Computed values

crystal	symmetry	theory	result
Zn4SiO6	P3	HSE06	calculated electronic band gap 3.89 eV
HgZnO2	I-42d	r²SCAN+rVV10	volume per atom 14.2 Å³ per atom